Computed values

MgCd in Pmma, Al substituting for Cd, 1 in 16 by PBE -> mean distance from the doped site to its 12 nearest neighbours 3.094 Å, change in volume per atom -0.615 %
Li₆CuAl in #187, Ag_{Li} (site 1 of 2), 8.33% Ag doping by r²SCAN -> mean distance from the doped site to its 12 nearest neighbours 2.802 Å, change in volume per atom -2.789 %